Computed values

| compound | symmetry | system | theory | remark | result |
|---|---|---|---|---|---|
| CoNi2Al4(100) | C2/m, monoclinic | 8.8 Å thick | r²SCAN | - | density of electronic states g(E) within roughly 0.2 eV on either side of the Fermi level 0.365 states/eV per atom |
| La5RuSn2 | Pbam | (010) surface, 6.2 Å film | r²SCAN | - | density of electronic states g(E) within roughly 0.2 eV on either side of the Fermi level 0.880 states/eV per atom |
| CaPt2AlSi | P4/nmm | (100) surface, 4.1 Å film | HSE06 | doubtful | density of electronic states g(E) within roughly 0.2 eV on either side of the Fermi level 0.317 states/eV per atom |
| rock-salt indium monoselenide(001) | - | 8.7 Å thick | r2SCAN+SOC | - | density of electronic states g(E) within roughly 0.2 eV on either side of the Fermi level 0.392 states/eV per atom |
| Co2Pd2Ni5 | C2/m | (100) surface, 5.1 Å film | PBEsol+SOC | - | density of electronic states g(E) within roughly 0.2 eV on either side of the Fermi level 1.685 states/eV per atom; maximum local spin moment 2.054 μB; maximum on-site orbital magnetic moment (absolute value) 0.139 μB |
| LaYNiCu(010) | Amm2, orthorhombic | 5.6 Å thick | HSE06 | - | density of electronic states g(E) within roughly 0.2 eV on either side of the Fermi level 0.741 states/eV per atom |
| TaNbCrRu(110) | P4mm, tetragonal | 6.6 Å thick | MS-PBEl | - | density of electronic states g(E) within roughly 0.2 eV on either side of the Fermi level 0.708 states/eV per atom; spin polarization around the Fermi energy -21.66 %; maximum local spin moment 2.611 μB |
| Sc3Cu2(110) | P4/mmm, tetragonal | 9.1 Å thick | PBEsol | - | density of electronic states g(E) within roughly 0.2 eV on either side of the Fermi level 1.174 states/eV per atom |
| Y4Al2O | I4/mmm | (100) surface, 9.1 Å film | SOGGA | - | density of electronic states g(E) within roughly 0.2 eV on either side of the Fermi level 0.864 states/eV per atom |
| YMn2GeSi(100) | I4mm, tetragonal | 5.8 Å thick | PBEsol | - | density of electronic states g(E) within roughly 0.2 eV on either side of the Fermi level 0.828 states/eV per atom; spin polarization around the Fermi energy -25.94 %; maximum local spin moment 2.709 μB |
| Cr4AuGeC2(11-20) | P-6m2, hexagonal | 7.2 Å thick | r²SCAN | doubtful | density of electronic states g(E) within roughly 0.2 eV on either side of the Fermi level 0.636 states/eV per atom; spin polarization around the Fermi energy 32.65 %; maximum local spin moment 3.023 μB |
| Hf2NiZnN(100) | P4/nmm, tetragonal | 6.8 Å thick | HSE06 | - | density of electronic states g(E) within roughly 0.2 eV on either side of the Fermi level 0.462 states/eV per atom |
| Ca2MgRh2(100) | P4/mbm, tetragonal | 13.9 Å thick | r2SCAN+rVV10 | - | density of electronic states g(E) within roughly 0.2 eV on either side of the Fermi level 0.372 states/eV per atom |
| MoSi2 (molybdenum disilicide) | - | slab model of the (101) surface, thickness t ≈ 12 Å | r²SCAN | - | density of electronic states g(E) within roughly 0.2 eV on either side of the Fermi level 0.407 states/eV per atom |
| CaPd2Au4(101) | I4/mmm, tetragonal | 8.4 Å thick | r²SCAN | doubtful | density of electronic states g(E) within roughly 0.2 eV on either side of the Fermi level 0.333 states/eV per atom |
| Sc5RhIn4 | P4/mmm, tetragonal | - | MGGAC | doubtful | density of electronic states g(E) within roughly 0.2 eV on either side of the Fermi level 0.716 states/eV per atom |